Computed values

formula & space group & case & theory & remark & total magnetization of the cell [μB] & largest single-site spin moment (m$_{max}$) [μB] \\
\hline
As2Se3 & C2/m & Mn substituting for As (6-fold site), 1 in 12 & rVV10 & - & 4 & 3.589 \\
rhombohedral ordered In$_{0.5}$Al$_{0.5}$P$_{0.5}$Sb$_{0.5}$ & R3m & Mg-on-In substitution (MgIn) (next to 4 Sb), 1/8 substitution & MS1 & doubtful & 0.465 & 0.030 \\